Calculated properties

PtTeSe on WTeSe | r2SCAN+rVV10 with HSE06 band edges | conduction-band edge of PtTeSe above that of WTeSe -0.539 eV
cubic Co (111)/rhombohedral Ga2O3 (0001) interface | r2SCAN+rVV10 (remark: this method failed a lab check: work of separation) | work of separation 1.34 J m-2
GaN–a-Ta0.8Sr0.2O2.2 interface | DFT (r2SCAN) (remark: a learned potential made the glass) | density ρ of the insulating film 6.526 g/cm3 | electronic contribution to the insulator's dielectric constant 3.639
MoSe2 monolayer–a-Y2O3 interface | dielectric-dependent PBE0 (remark: a learned potential made the glass; this method failed its lab check) | calculated E_g (insulator) 5.464 eV